Relaxed structures from a DFT study of W on Si's site near the interface of SiO2 on Si(001) (model 3)

They can include metastable forms and reference structures, such as a clean host or a free molecule. Learned potentials proposed many of the starting structures, and made any amorphous part.

A periodic cell (H6O69Si132W, charge -3, net moment 1 μB), relaxed in HSE06:
208
Lattice="10.8886 0 0 0 10.8886 0 0.5359 0.1607 30.0152" pbc="T T T"
O 8.29 2.714 0.244
O 2.828 8.234 0.193
Si 7.116 1.571 0.623
Si 1.662 7.174 0.685
Si 3.999 9.308 0.711
Si 1.337 1.224 0.777
Si 9.408 3.759 0.841
Si 4.311 4.391 0.766
Si 9.111 9.147 0.806
Si 7.447 7.399 0.856
Si 5.578 2.799 1.981
Si 8.317 5.513 2.008
Si 0.06 8.253 2.022
Si 8.199 0.028 2.066
Si 2.815 5.605 2.063
Si 5.577 8.204 2.066
Si 2.842 10.879 2.057
Si 0.06 2.625 2.164
Si 4.208 1.42 3.356
Si 1.474 4.114 3.364
Si 6.907 4.166 3.382
Si 9.701 6.8 3.415
Si 1.434 9.578 3.426
Si 9.59 1.297 3.497
Si 4.226 6.859 3.457
Si 6.839 9.609 3.46
Si 2.839 2.762 4.725
Si 8.253 2.767 4.744
Si 8.273 8.192 4.718
Si 5.516 0.084 4.798
Si 0.147 5.45 4.777
Si 5.557 5.472 4.79
Si 2.827 8.22 4.76
Si 0.093 10.883 4.831
Si 1.469 1.402 6.111
Si 6.909 1.422 6.133
Si 4.192 4.106 6.122
Si 9.644 4.092 6.111
Si 1.502 6.825 6.123
Si 6.927 6.85 6.123
Si 9.613 9.514 6.144
Si 4.164 9.583 6.133
Si 8.291 5.463 7.447
Si 2.809 0.04 7.472
Si 10.994 2.739 7.47
Si 5.551 2.764 7.472
Si 2.849 5.469 7.478
Si 5.545 8.214 7.458
Si 10.998 8.162 7.457
Si 8.266 10.916 7.464
Si 4.185 1.4 8.802
Si 9.631 1.375 8.837
Si 1.482 4.093 8.817
Si 6.934 4.111 8.818
Si 4.207 6.841 8.837
Si 9.656 6.8 8.814
Si 1.455 9.539 8.809
Si 6.896 9.571 8.829
Si 5.524 0.061 10.145
Si 11.013 5.437 10.146
Si 8.274 8.168 10.102
Si 2.854 2.747 10.154
Si 8.27 2.744 10.174
Si 5.585 5.47 10.154
Si 2.821 8.201 10.158
Si 10.993 10.884 10.157
Si 1.503 1.358 11.482
Si 6.858 1.414 11.533
Si 4.236 4.1 11.507
Si 9.661 4.095 11.518
Si 1.493 6.78 11.501
Si 6.952 6.825 11.507
Si 9.61 9.502 11.474
Si 4.165 9.604 11.497
Si 5.559 8.23 12.748
Si 11.045 2.713 12.794
Si 2.905 5.457 12.838
Si 10.947 8.099 12.78
Si 8.205 10.848 12.759
Si 5.537 2.785 12.94
Si 8.306 5.457 12.863
Si 2.83 10.932 12.897
Si 9.601 1.313 14.011
Si 4.271 6.902 14.146
Si 1.418 9.445 14.081
Si 1.56 4.047 14.152
Si 6.864 9.524 14.188
Si 4.175 1.416 14.326
Si 6.956 4.162 14.284
Si 9.65 6.791 14.265
Si 10.855 10.739 15.325
Si 8.365 2.671 15.445
Si 11.099 5.386 15.492
Si 2.81 8.18 15.452
Si 5.746 5.754 15.579
Si 8.225 8.173 15.559
Si 5.564 10.899 15.598
Si 3.018 2.973 15.687
O 1.01 0.81 16.155
Si 10.094 3.651 16.681
Si 7.251 1.143 16.831
Si 4.197 4.625 16.789
Si 1.781 6.554 16.794
Si 4.012 9.615 16.834
Si 9.358 9.735 16.807
Si 0.789 2.018 17.199
O 2.305 2.604 17.18
Si 6.9 7.107 17.188
O 2.999 5.607 17.36
O 8.324 10.898 17.361
H 3.119 10.536 17.591
H 9.701 4.05 18.046
O 6.718 1.976 18.142
O 4.988 4 18.081
O 1.05 7.195 18.109
O 9.961 8.979 18.146
Si 5.392 8.516 18.327
O 11.18 1.341 18.589
Si 6.285 3.383 18.799
O 7.539 4.418 18.822
O 9.546 6.425 18.89
Si 10.599 7.667 18.853
Si 7.976 5.982 19.048
O 6.008 9.786 19.206
O 4.809 7.497 19.498
Si 10.919 1.248 20.164
O 5.835 3.101 20.318
O 11.046 8.112 20.348
O 9.339 1.174 20.564
O 4.693 0.757 20.716
O 7.739 6.211 20.659
Si 5.677 10.369 20.679
O 0.696 10.749 20.695
O 0.674 2.568 20.811
O 3.274 2.912 21.01
Si 4.625 7.637 21.101
Si 4.747 2.305 21.192
Si 10.941 9.395 21.316
O 7.056 10.852 21.343
O 1.649 4.913 21.523
O 3.116 7.19 21.462
O 4.939 9.179 21.505
Si 8.608 0.196 21.643
Si 1.836 3.292 21.648
O 9.364 9.656 21.585
O 5.608 6.692 21.958
Si 7.07 6.032 22.123
Si 2.439 6.041 22.371
O 6.967 4.49 22.62
O 5.247 2.461 22.724
O 0.807 9.109 22.705
O 8.757 0.813 23.11
O 1.666 2.749 23.151
O 3.598 5.243 23.162
O 7.868 6.827 23.281
O 1.503 6.72 23.484
Si 6.227 3.416 23.594
H 2.059 3.211 23.898
Si 0.741 8.067 23.934
O 10.124 7.65 24.232
O 7.245 2.475 24.403
Si 8.147 1.142 24.571
O 5.369 4.231 24.699
Si 3.999 5.075 24.713
Si 8.681 7.11 24.651
O 7.279 10.75 25.066
O 1.396 8.73 25.231
O 2.763 4.224 25.333
O 4.19 6.512 25.398
O 9.437 1.475 25.476
O 8.818 5.743 25.514
O 8.012 8.255 25.552
O 5.518 8.796 25.771
Si 7.009 9.44 26.014
H 2.874 10.636 25.951
O 0.791 2.7 26.189
Si 4.612 7.651 26.481
Si 2.174 9.45 26.456
Si 2.03 3.614 26.649
Si 10.184 2.236 26.681
O 9.443 3.636 27.036
Si 9.012 5.195 27.033
O 3.261 8.37 27.015
O 3.122 2.711 27.408
O 7.476 1.614 27.565
O 5.285 4.228 27.578
O 1.589 4.855 27.565
O 5.426 6.881 27.649
O 7.163 9.835 27.551
O 1.106 9.907 27.58
O 7.626 5.402 27.823
O 10.185 6.08 27.751
O 10.421 1.161 27.874
Si 6.069 5.501 28.22
Si 4.372 3.114 28.355
W 6.585 0.547 28.559
Si 0.579 5.557 28.614
Si 11.054 10.742 28.61
O 5.127 1.812 28.826
O 9.94 9.742 29.231
O 1.406 6.711 29.381
H 7.684 7.358 29.437
O 5.372 10.153 29.53
O 10.891 4.456 29.628
O 3.829 3.908 29.664
H 2.513 2.239 29.804
O 5.896 5.442 29.837
O 0.999 0.315 29.902

A periodic cell (H6O69Si132W, charge +2), relaxed in HSE06:
208
Lattice="10.8886 0 0 0 10.8886 0 0.5359 0.1607 30.0152" pbc="T T T"
O 2.784 8.156 0.234
O 8.356 2.752 0.351
Si 1.282 1.276 0.748
Si 4.401 4.182 0.666
Si 1.603 7.068 0.663
Si 7.464 7.392 0.816
Si 9.145 9.12 0.781
Si 9.494 3.828 0.902
Si 3.848 9.225 0.855
Si 7.325 1.674 1
Si 2.801 5.415 1.908
Si 8.341 5.545 2.029
Si 0.072 8.212 2.022
Si 5.606 8.182 2.042
Si 2.786 0.044 2.065
Si 5.636 2.834 2.128
Si 0.074 2.623 2.223
Si 8.316 10.828 2.183
Si 4.201 6.756 3.33
Si 4.222 1.394 3.39
Si 1.5 4.083 3.387
Si 9.71 6.811 3.445
Si 1.431 9.553 3.421
Si 6.995 4.197 3.457
Si 6.836 9.575 3.49
Si 9.643 1.291 3.573
Si 2.845 8.155 4.699
Si 5.527 0.056 4.827
Si 2.858 2.744 4.757
Si 8.29 2.751 4.807
Si 0.166 5.439 4.783
Si 5.557 5.479 4.784
Si 8.28 8.174 4.759
Si 0.136 10.854 4.877
Si 1.502 1.38 6.142
Si 4.212 4.099 6.13
Si 9.682 4.086 6.141
Si 1.517 6.813 6.118
Si 6.925 6.833 6.137
Si 4.169 9.525 6.111
Si 6.918 1.404 6.158
Si 9.625 9.505 6.168
Si 0.136 2.722 7.504
Si 5.567 2.754 7.501
Si 8.298 5.446 7.469
Si 2.862 5.46 7.492
Si 11.019 8.148 7.478
Si 5.553 8.195 7.481
Si 2.835 10.888 7.485
Si 8.282 10.908 7.497
Si 4.198 1.378 8.816
Si 1.504 4.083 8.84
Si 6.945 4.1 8.847
Si 9.665 6.789 8.827
Si 1.469 9.527 8.835
Si 6.907 9.556 8.844
Si 9.651 1.367 8.864
Si 4.218 6.825 8.857
Si 8.284 8.156 10.144
Si 2.869 2.729 10.196
Si 8.288 2.735 10.22
Si 11.023 5.426 10.182
Si 5.595 5.459 10.2
Si 2.837 8.187 10.201
Si 5.543 10.936 10.183
Si 11.014 10.879 10.204
Si 1.513 1.355 11.535
Si 1.498 6.773 11.533
Si 9.621 9.497 11.51
Si 4.184 9.591 11.54
Si 6.874 1.402 11.564
Si 4.244 4.091 11.553
Si 9.673 4.091 11.564
Si 6.96 6.816 11.55
Si 10.958 8.087 12.839
Si 5.574 8.222 12.821
Si 8.21 10.843 12.818
Si 11.054 2.709 12.872
Si 2.905 5.452 12.9
Si 8.319 5.453 12.931
Si 5.561 2.776 12.997
Si 2.847 10.925 12.96
Si 9.592 1.316 14.072
Si 1.43 9.433 14.132
Si 1.558 4.056 14.226
Si 4.274 6.893 14.206
Si 6.966 4.159 14.347
Si 9.662 6.79 14.33
Si 6.882 9.523 14.253
Si 4.2 1.409 14.382
Si 10.881 10.751 15.38
Si 8.375 2.677 15.532
Si 2.817 8.177 15.525
Si 11.102 5.391 15.583
Si 5.757 5.759 15.641
Si 8.26 8.191 15.627
Si 3.043 2.973 15.748
Si 5.579 10.898 15.667
O 1.068 0.877 16.084
Si 10.116 3.644 16.768
Si 7.261 1.142 16.912
Si 4.208 4.629 16.856
Si 1.789 6.56 16.884
Si 4.011 9.63 16.89
Si 9.397 9.754 16.892
Si 0.828 2.005 17.218
O 2.34 2.601 17.233
Si 6.914 7.122 17.228
O 3.009 5.608 17.415
O 8.342 10.902 17.416
H 3.108 10.559 17.622
O 5.005 3.997 18.123
H 9.73 4.023 18.139
O 6.724 1.972 18.208
O 1.066 7.204 18.19
O 9.982 8.982 18.214
Si 5.4 8.533 18.37
O 11.202 1.217 18.533
O 7.552 4.421 18.849
Si 6.297 3.387 18.856
O 9.552 6.424 18.923
Si 10.605 7.665 18.929
Si 7.982 5.984 19.068
O 6.016 9.804 19.234
O 4.807 7.508 19.519
Si 10.909 1.226 20.11
O 5.828 3.117 20.367
O 11.021 8.11 20.429
O 9.316 1.158 20.459
O 4.662 0.772 20.72
O 0.634 2.593 20.681
O 7.694 6.253 20.659
Si 5.656 10.393 20.7
O 0.682 10.764 20.728
O 3.234 2.933 20.981
Si 4.59 7.665 21.115
Si 4.697 2.319 21.188
O 1.597 4.943 21.418
Si 10.919 9.424 21.358
O 7.028 10.892 21.38
O 3.07 7.236 21.451
O 4.925 9.199 21.528
Si 8.593 0.24 21.581
Si 1.77 3.319 21.55
O 9.342 9.698 21.631
O 5.552 6.707 21.99
Si 7.017 6.054 22.105
Si 2.366 6.058 22.292
O 6.933 4.513 22.611
O 5.168 2.483 22.738
O 0.769 9.152 22.764
O 8.782 0.966 23.018
O 1.531 2.793 23.059
O 3.513 5.244 23.101
O 7.823 6.85 23.27
O 1.427 6.701 23.434
Si 6.156 3.459 23.559
H 2.003 3.211 23.78
Si 0.709 8.05 23.925
O 10.094 7.654 24.282
Si 8.099 1.213 24.432
O 7.168 2.523 24.413
Si 3.92 5.099 24.635
Si 8.652 7.096 24.613
O 5.308 4.289 24.672
O 7.197 10.778 24.843
O 2.713 4.225 25.299
O 1.378 8.648 25.258
O 4.067 6.536 25.361
O 9.258 1.432 25.538
O 8.742 5.744 25.509
O 7.95 8.265 25.521
O 5.423 8.837 25.658
Si 6.911 9.449 25.684
H 2.779 10.671 25.885
O 0.697 2.716 26.151
Si 4.524 7.675 26.395
Si 2.116 9.472 26.417
Si 10.11 2.233 26.642
Si 1.952 3.625 26.576
O 9.301 3.587 27.042
Si 8.938 5.171 27.004
O 3.267 8.469 27.028
O 7.024 10.07 27.283
O 3.034 2.691 27.362
O 5.18 4.31 27.415
O 1.562 4.838 27.552
O 5.411 6.955 27.559
O 1.066 9.945 27.562
O 5.319 1.609 27.698
O 10.116 6.023 27.748
O 7.553 5.378 27.809
O 10.316 1.175 27.863
Si 4.445 3.022 28.017
Si 5.994 5.551 28.118
W 6.18 0.227 28.464
Si 0.538 5.547 28.575
Si 11.012 10.775 28.577
O 9.888 9.784 29.22
O 1.35 6.729 29.321
H 7.691 7.319 29.4
O 5.067 10.134 29.433
O 7.299 1.015 29.569
O 4.426 3.173 29.61
O 10.931 4.453 29.645
O 5.74 5.42 29.718
H 2.429 2.359 29.808
O 0.963 0.368 29.865

A periodic cell (H12O138Si265W, charge +2), relaxed in HSE06:
416
Lattice="10.8886 10.8886 0 -10.8886 10.8886 0 0.5359 0.1607 30.0152" pbc="T T T"
O -8.098 8.155 0.236
O 2.815 8.193 0.159
O -2.567 2.707 0.255
O -2.529 13.63 0.358
Si 1.656 7.112 0.608
Si 3.937 9.314 0.633
Si 4.401 15.007 0.629
Si 1.286 1.277 0.731
Si 1.29 12.164 0.727
Si -6.476 15.062 0.664
Si 1.616 17.941 0.664
Si -1.453 3.773 0.834
Si -3.428 7.371 0.803
Si -1.739 9.103 0.768
Si 7.247 12.453 0.771
Si -3.421 18.279 0.798
Si -1.735 20.006 0.759
Si -7.04 9.217 0.869
Si -1.391 14.714 0.908
Si -3.549 12.553 1.021
Si 2.815 5.437 1.879
Si 2.825 16.282 1.883
Si -2.56 5.506 1.998
Si -5.276 8.169 2.038
Si 0.097 8.211 1.99
Si 5.583 8.216 1.956
Si 2.83 10.913 1.982
Si -2.55 16.436 2.016
Si 0.071 19.094 2.006
Si -8.102 10.938 2.06
Si 8.299 10.853 2.105
Si -5.249 13.709 2.131
Si 5.671 13.658 2.05
Si 0.045 2.617 2.183
Si -2.552 10.811 2.183
Si 0.093 13.512 2.211
Si 1.491 4.084 3.33
Si 4.229 6.779 3.281
Si 4.228 12.275 3.331
Si 4.203 17.627 3.314
Si -3.918 4.155 3.408
Si -1.17 6.79 3.39
Si -9.458 9.545 3.404
Si 1.461 9.572 3.364
Si 6.844 9.573 3.419
Si -6.664 12.276 3.386
Si 1.512 14.973 3.372
Si -3.889 15.085 3.446
Si -1.174 17.693 3.432
Si -4.045 9.567 3.479
Si 9.628 12.158 3.527
Si -1.226 12.18 3.56
Si 0.168 5.432 4.749
Si -8.038 8.149 4.68
Si -2.593 8.155 4.727
Si 2.854 8.158 4.657
Si -8.043 13.64 4.727
Si 2.874 13.618 4.724
Si -2.617 19.071 4.72
Si -2.598 2.739 4.769
Si -5.322 5.456 4.755
Si 0.159 10.842 4.845
Si -5.356 10.937 4.816
Si 5.533 10.936 4.771
Si -2.592 13.634 4.791
Si 0.172 16.324 4.766
Si -5.337 16.378 4.754
Si 0.128 21.745 4.845
Si -1.208 4.076 6.104
Si -3.957 6.819 6.105
Si 1.524 6.813 6.076
Si -6.717 9.518 6.094
Si -1.25 9.498 6.133
Si 4.179 9.525 6.071
Si -9.391 12.265 6.112
Si -3.966 12.29 6.141
Si 1.512 12.265 6.114
Si 6.915 12.282 6.119
Si -6.677 14.991 6.097
Si -1.199 14.971 6.123
Si 4.215 14.978 6.104
Si -3.959 17.724 6.107
Si 1.52 17.698 6.101
Si -1.265 20.39 6.138
Si -2.585 5.438 7.442
Si 0.137 8.14 7.45
Si -2.59 16.336 7.443
Si 0.135 2.721 7.479
Si 2.861 5.462 7.465
Si -5.326 8.185 7.456
Si 5.555 8.195 7.453
Si -8.054 10.888 7.461
Si -2.597 10.898 7.472
Si 2.845 10.881 7.457
Si 8.281 10.906 7.47
Si -5.326 13.644 7.474
Si 0.144 13.604 7.483
Si 5.572 13.634 7.473
Si 2.868 16.343 7.472
Si 0.128 19.037 7.455
Si 1.505 4.083 8.814
Si -1.219 6.783 8.8
Si 4.219 6.825 8.831
Si 1.475 9.522 8.807
Si -3.976 9.55 8.82
Si 6.908 9.554 8.82
Si -6.689 12.265 8.792
Si -1.233 12.25 8.841
Si 4.203 12.261 8.793
Si 9.65 12.253 8.839
Si -3.943 14.988 8.82
Si 1.507 14.969 8.821
Si 6.949 14.982 8.821
Si -1.222 17.675 8.805
Si 4.223 17.709 8.836
Si 1.469 20.414 8.811
Si -2.599 8.15 10.123
Si -2.603 19.043 10.125
Si 0.138 5.425 10.164
Si 2.838 8.184 10.183
Si -5.343 10.934 10.161
Si 0.13 10.873 10.181
Si 5.545 10.933 10.166
Si -8.019 13.617 10.174
Si -2.601 13.622 10.196
Si 2.874 13.613 10.176
Si 8.289 13.622 10.202
Si -5.293 16.347 10.178
Si 0.136 16.315 10.163
Si 5.6 16.343 10.18
Si 2.839 19.075 10.18
Si 0.125 21.767 10.182
Si -1.214 4.09 11.545
Si -3.926 6.813 11.531
Si 1.501 6.771 11.521
Si -1.263 9.493 11.489
Si 9.623 9.496 11.492
Si -6.703 9.591 11.518
Si 4.186 9.588 11.522
Si -9.374 12.242 11.514
Si 1.517 12.238 11.514
Si -4.014 12.29 11.546
Si 6.877 12.289 11.55
Si -6.643 14.977 11.532
Si -1.216 14.977 11.542
Si 4.247 14.975 11.533
Si -3.927 17.703 11.531
Si 1.5 17.662 11.518
Si 0.07 8.088 12.828
Si -5.315 8.221 12.804
Si 5.574 8.219 12.809
Si -2.676 10.84 12.799
Si 8.215 10.842 12.806
Si 0.166 13.593 12.849
Si 0.072 18.98 12.828
Si 0.167 2.706 12.854
Si 2.909 5.446 12.888
Si -2.57 5.452 12.916
Si -8.041 10.926 12.942
Si 2.847 10.921 12.944
Si -2.57 16.341 12.914
Si 2.906 16.335 12.885
Si -5.329 13.665 12.984
Si 5.56 13.663 12.985
Si 1.434 9.433 14.121
Si -1.29 12.198 14.052
Si 9.598 12.203 14.06
Si 1.434 20.329 14.121
Si 1.562 4.048 14.214
Si 4.278 6.887 14.196
Si -4.007 9.524 14.237
Si 6.883 9.522 14.24
Si 1.556 14.937 14.211
Si 4.272 17.781 14.188
Si -1.229 6.79 14.318
Si -3.922 15.048 14.333
Si 6.966 15.047 14.333
Si -1.227 17.678 14.315
Si -6.693 12.299 14.37
Si 4.196 12.295 14.369
Si -0.005 10.751 15.372
Si 10.885 10.756 15.378
Si 2.818 8.172 15.513
Si -2.506 13.561 15.509
Si 8.376 13.562 15.518
Si 2.817 19.066 15.512
Si 0.216 5.387 15.566
Si -5.133 5.762 15.63
Si 5.764 5.76 15.643
Si -2.637 8.192 15.624
Si 8.257 8.19 15.623
Si 0.215 16.277 15.57
Si 3.04 2.972 15.749
Si -5.306 10.902 15.657
Si 5.579 10.898 15.658
Si 3.035 13.857 15.739
O 1.062 0.884 16.093
O 1.063 11.777 16.071
Si -0.779 3.65 16.755
Si -0.777 14.534 16.757
Si 4.205 15.519 16.839
Si 4.213 4.631 16.857
Si 1.787 6.557 16.868
Si -6.88 9.637 16.875
Si 4.009 9.628 16.877
Si -1.495 9.756 16.884
Si 9.396 9.756 16.882
Si -3.623 12.04 16.896
Si 7.26 12.034 16.902
Si 1.786 17.452 16.87
Si 0.82 2.017 17.225
O 2.334 2.609 17.238
Si -3.989 7.127 17.23
Si 6.92 7.127 17.239
Si 0.822 12.897 17.215
O 2.335 13.492 17.231
O 3.007 5.608 17.408
O -2.545 10.909 17.407
O 8.344 10.907 17.407
O 3.005 16.497 17.401
H -7.789 10.57 17.593
H 3.101 10.56 17.6
H -1.178 4.04 18.119
O -5.88 14.898 18.133
H -1.186 14.918 18.119
O 5.002 14.888 18.106
O 1.054 7.2 18.17
O -0.91 8.986 18.209
O -4.145 12.89 18.187
O 6.729 12.872 18.197
O 1.066 18.099 18.177
O -0.904 19.878 18.205
Si -5.515 8.533 18.371
Si 5.396 8.539 18.363
O 0.3 1.247 18.548
O 0.313 12.1 18.528
O -3.348 4.432 18.86
O -1.347 6.432 18.926
Si -0.287 7.667 18.921
Si -4.582 14.291 18.861
Si 6.289 14.281 18.851
O -3.338 15.338 18.886
O -1.329 17.324 18.932
Si -0.277 18.566 18.927
Si -2.918 5.996 19.077
Si -2.9 16.899 19.109
O -4.894 9.797 19.241
O 6.002 9.82 19.216
O -6.137 7.516 19.51
O 4.812 7.514 19.514
Si 0.022 1.247 20.131
Si 0.023 12.102 20.108
O 0.146 8.108 20.417
O -5.04 13.99 20.366
O 5.807 14.012 20.355
O 0.145 19.019 20.422
O -1.57 12.02 20.458
O 9.324 12.081 20.499
O 0.663 2.603 20.698
O -3.206 6.277 20.665
Si -5.231 10.371 20.719
Si 5.651 10.409 20.687
O -10.203 10.777 20.729
O 0.695 10.755 20.723
O 4.648 11.671 20.706
O 0.63 13.47 20.677
O -3.153 17.177 20.705
O -6.207 11.653 20.76
O -7.627 13.821 20.998
O 3.22 13.826 20.999
Si -6.34 7.65 21.113
Si 4.6 7.675 21.113
Si -6.164 13.207 21.208
Si 4.687 13.213 21.191
O 7.025 10.913 21.346
Si 0.055 9.411 21.362
O -3.845 10.843 21.386
O 1.565 15.835 21.387
Si 0.025 20.328 21.359
O 1.624 4.943 21.453
O 3.085 7.231 21.45
O -5.969 9.175 21.538
O 4.92 9.214 21.512
O 3.025 18.136 21.466
Si 1.8 3.319 21.575
O -1.521 9.682 21.645
O 9.334 9.71 21.605
Si -2.283 11.103 21.59
Si 8.584 11.142 21.602
Si 1.751 14.216 21.552
O -5.386 6.657 21.954
O 5.568 6.728 21.985
Si -3.905 6.046 22.103
Si -3.845 17.001 22.158
Si 2.407 6.057 22.318
Si 2.298 16.954 22.291
O -3.948 4.5 22.585
O -3.923 15.45 22.648
O -5.672 13.391 22.746
O 5.175 13.37 22.732
O 0.807 9.133 22.757
O 0.752 20.062 22.77
O -2.103 11.839 23.019
O 1.571 2.78 23.078
O 3.563 5.242 23.109
O 8.743 11.827 23.05
O 1.491 13.706 23.061
O 3.433 16.136 23.105
O -3.158 6.86 23.294
O -3.095 17.829 23.334
O 1.302 17.584 23.391
O 1.492 6.707 23.473
Si 6.165 14.345 23.558
Si -4.694 14.372 23.577
H 2.016 3.214 23.807
H 1.953 14.119 23.794
Si 0.706 8.033 23.925
Si 0.667 18.96 23.936
O -0.811 7.582 24.138
Si -2.765 12.102 24.442
O -3.68 13.424 24.416
O 7.178 13.428 24.415
O -0.845 18.672 24.35
Si 8.074 12.086 24.482
Si -2.243 7.084 24.589
O 5.303 15.21 24.627
Si 3.896 15.981 24.625
Si 3.952 5.109 24.655
O -5.556 15.172 24.695
Si -2.293 18.112 24.705
O -3.681 10.786 24.863
O 7.177 10.797 24.919
O 1.442 19.504 25.234
O 2.735 4.234 25.3
O 1.257 8.643 25.299
O 2.719 15.098 25.312
O 4.045 17.434 25.318
O 4.109 6.542 25.366
O -2.142 5.744 25.495
O -2.856 8.296 25.51
O -1.591 12.316 25.529
O 9.29 12.335 25.521
O -2.155 16.71 25.527
O 7.903 8.345 25.654
O -5.404 8.784 25.671
O 5.401 8.864 25.726
Si -3.937 9.44 25.691
Si 6.862 9.56 25.915
H -8.055 10.639 25.856
H 2.763 10.608 25.852
O 0.729 2.708 26.137
O 0.738 13.577 26.181
Si -6.338 7.627 26.389
Si 4.526 7.69 26.427
Si -8.726 9.45 26.399
Si 2.087 9.442 26.429
Si -0.752 2.223 26.636
Si 1.976 3.618 26.575
Si -0.751 13.128 26.643
Si 2.023 14.456 26.616
O -1.538 3.593 27.026
Si -1.925 5.167 26.992
O 3.195 8.393 27.02
O -7.573 8.456 27.026
O -1.569 14.491 26.991
Si -1.925 16.083 26.994
O -3.84 10.066 27.293
O 3.111 13.508 27.333
O -7.817 13.57 27.343
O 6.913 10.183 27.419
O 5.285 15.038 27.415
O -5.656 15.176 27.42
O -5.482 6.838 27.519
O 1.111 20.823 27.529
O 1.59 4.816 27.567
O 5.396 6.93 27.585
O 1.06 9.962 27.579
O 1.618 15.665 27.597
O -0.737 6.033 27.706
O -5.551 12.472 27.7
O -0.714 16.898 27.72
O -0.514 1.164 27.845
O -3.298 5.375 27.808
O 5.362 12.336 27.762
O -3.302 16.267 27.822
O -0.594 12.072 27.875
Si 4.558 13.709 28.015
Si -6.415 13.904 28.014
Si 6.012 16.325 28.092
Si -4.864 16.437 28.126
W -4.692 11.102 28.473
Si 6.149 11.117 28.496
Si 0.551 5.545 28.564
Si 0.106 10.781 28.588
Si 11.048 10.754 28.553
Si 0.576 16.407 28.573
O 9.959 9.74 29.2
O -1.027 9.78 29.207
O 1.366 6.727 29.303
O 5.102 10.19 29.316
O 1.379 17.597 29.316
H -3.222 7.321 29.388
O -5.808 10.131 29.433
H -3.154 18.17 29.383
O 7.214 11.811 29.485
O 0.018 4.458 29.622
O -3.582 11.88 29.581
O -6.442 14.046 29.606
O 4.388 14.027 29.595
O 0.031 15.339 29.644
H 2.366 13.247 29.743
O -5.112 16.281 29.726
O 5.753 16.253 29.695
H 2.444 2.373 29.809
O -9.87 11.238 29.831
O 0.907 11.253 29.902
